Simulation summary

We ran r2SCAN+U on rhombohedral Mn$_6$VO$_{12}$ (space group #148) and found that its cell volume per atom is 9.9 A^3/atom. We ran r²SCAN on monoclinic Ba$_3$RhZn$_3$ (space group #12) and found that its cell volume per atom is 30.3 A^3/atom. When tetragonal Ag$_2$AlSnS$_4$ (space group #82) is calculated with HSE, the magnitude of the largest Sn magnetic moment within atomic spheres is 0.15 μB and the magnitude of the largest S magnetic moment within atomic spheres is 0.12 μB. We ran r²SCAN on orthorhombic Ba$_3$P$_3$O$_{10}$Br (space group #19) and found that its ΔE$_{hull}$ is 0.0 meV/atom, its atomization energy per atom is 5.61 eV atom⁻¹ and its mass density is 4.31 g cm⁻³. When monoclinic HfP$_2$S$_8$ (space group #12) is calculated with r2SCAN+rVV10, the effective electron mass at 11° to the [101] direction is 0.42 m₀, the effective electron mass at 16° to the [10−1] direction is 1.5 m₀ and the effective mass of electrons along the crystallographic b axis is 4.9 m₀. We ran HSE on orthorhombic Rb$_2$AgSb (space group #63) and found that its theoretical min. direct gap is 1.85 eV, its theoretical SOC-corrected band gap is 1.77 eV and its theoretical E$_g$^dir (with SOC) is 1.82 eV. When rhombohedral ZnAuO$_2$ (space group #166) is calculated with r²SCAN, the PDOS(E$_F$) of zinc 3d orbitals per eV per atom of Zn is 0.26, the PDOS(E$_F$) of gold 5d orbitals per eV per atom of Au is 0.61 and the PDOS(E$_F$) of oxygen 2p orbitals per eV per atom of O is 0.77. When tetragonal Tl$_2$BaTa$_2$O$_7$ (space group #139) is calculated with r2SCAN shifted to the HSE06 gap, the n$_∞$ is 2.23, the high-frequency relative permittivity is 4.96, the real part of the complex refractive index at 589 nm is 2.30, the Δn(λ → ∞) is 0.015, the 589 nm birefringence is 0.007 and the Abbe number is 22. We ran r²SCAN on rhombohedral Bi$_3$Cu$_2$Sb$_3$O$_{14}$ (space group #166) and found that its net magnetization is 0.09 μB per atom. When monoclinic TlCo(SO$_4$)$_2$ (space group #12) is calculated with r2SCAN+U, the Weiss temperature θ$_W$ is -77 K. When monoclinic Ti$_2$Fe$_3$Pt$_4$ (space group #12) is calculated with r²SCAN, the ρλ along the worst axis is 21.5 ×10⁻¹⁶ Ω m² and the degree of transport spin polarisation is 13 %. When monoclinic Ba$_6$Sc$_2$Al$_4$O$_{15}$ (space group #13) is calculated with r2SCAN shifted to the HSE06 gap, the n$_∞$ is 1.86, the high-frequency relative permittivity is 3.45, the real part of the complex refractive index at 589 nm is 1.89, the Δn(λ → ∞) is 0.023, the 589 nm birefringence is 0.024 and the Abbe number is 44. We ran r²SCAN on Hf6BAs2 (space group P-62m) and found that its unscreened free-electron (Drude) plasma energy is 2.61 eV, its smallest principal Drude plasma energy ħω_p is 1.42 eV, its energy of the lowest-lying plasmon is 19.14 eV, its percentage of solar radiation absorbed by an opaque slab is 46 %, its visible transmittance T$_{vis}$ at a film thickness of 10 nm is 19 % and its width of the photon-energy range with hyperbolic dispersion is 0.19 eV. When monoclinic LiRa$_2$Fe$_2$N$_3$ (space group #15) is calculated with r²SCAN, the magnetic ordering temperature in the mean-field approximation is 1590 K, the Weiss temperature θ$_W$ is -1440 K, the magnon bandwidth W is 269 meV, the spin-wave velocity along the fastest direction is 110 km s⁻¹ and the slowest spin-wave velocity v$_{sw}$ is 13 km s⁻¹. When tetragonal MgFePt$_6$ (space group #123) is calculated with r²SCAN, the plasma frequency ω$_p$ is 5.26 eV, the rms Fermi velocity ⟨v_F²⟩^(1/2) is 4.58 ×10⁵ m/s, the ρ$_0$ × λ is 8.95 ×10⁻¹⁶ Ω m², the min. plasma freq. is 4.94 eV, the ω$_p$,max is 5.41 eV and the resistivity scaling figure of merit ρλ for the best axis is 8.65 ×10⁻¹⁶ Ω m². When CuMnS4 (space group P21/c) is calculated with r²SCAN, the plasma frequency ω$_p$ is 3.03 eV, the rms Fermi velocity ⟨v_F²⟩^(1/2) is 4.52 ×10⁵ m/s, the ρ$_0$ × λ is 24.6 ×10⁻¹⁶ Ω m², the min. plasma freq. is 2.93 eV, the ω$_p$,max is 3.09 eV and the resistivity scaling figure of merit ρλ for the best axis is 23.6 ×10⁻¹⁶ Ω m². We ran r2SCAN+rVV10 on tetragonal K$_2$ZnGeTe$_4$ (space group #121) and found that its mean Bader basin volume V$_{Bader}$ of K is 21.0 Å3, its mean Bader basin volume V$_{Bader}$ of Zn is 16.6 Å3, its mean Bader basin volume V$_{Bader}$ of Ge is 19.5 Å3 and its mean Bader basin volume V$_{Bader}$ of Te is 43.2 Å3. When triclinic C$_{24}$H$_{31}$KN$_4$O$_{16}$ (space group #2) is calculated with r2SCAN+rVV10, the N 2p electron count per atom (filled states) is 1.9, the band center ε_2p − E$_{VBM}$ of occupied N states is -7.86 eV, the H 1s electron count per atom (filled states) is 0.7 and the band center ε_1s − E$_{VBM}$ of occupied H states is -5.16 eV. We ran r²SCAN on tetragonal Sr$_4$Ir (space group #141) and found that its mean Bader basin volume V$_{Bader}$ of Sr is 36.7 Å3 and its mean Bader basin volume V$_{Bader}$ of Ir is 59.1 Å3. When monoclinic Ag$_2$BiAsTe$_4$ (space group #10) is calculated with r2SCAN+rVV10, the PDOS(E$_F$) of tellurium 5p orbitals per eV per atom of Te is 0.21. We ran GW (G0W0@r2SCAN) on orthorhombic Cs$_2$ZrO$_3$ (space group #63) and found that its theoretical min. direct gap is 6.19 eV, its VBM quasiparticle weight Z is 0.76, its quasiparticle weight at the conduction band minimum is 0.85, its theoretical SOC-corrected band gap is 6.15 eV and its theoretical E$_g$^dir (with SOC) is 6.18 eV. We ran r²SCAN on monoclinic Ba$_2$Zn$_3$Al$_2$ (space group #12) and found that its reflection dip wavelength λ$_{dip}$ is 410 nm and its reflectance at the dip minimum is 52 %. When monoclinic Li$_3$Co(CO$_3$)(PO$_4$) (space group #11) is calculated with r2SCAN+U, the Co 3d electron count per atom (filled states) is 7.2, the band center ε_3d − E$_{VBM}$ of occupied Co states is -2.15 eV, the C 2p electron count per atom (filled states) is 1.4, the band center ε_2p − E$_{VBM}$ of occupied C states is -6.34 eV, the P 3p electron count per atom (filled states) is 1.1 and the band center ε_3p − E$_{VBM}$ of occupied P states is -5.78 eV. We ran r2SCAN+rVV10 on monoclinic InGa$_2$Te$_3$ (space group #12) and found that its cell volume per atom is 32.2 A^3/atom.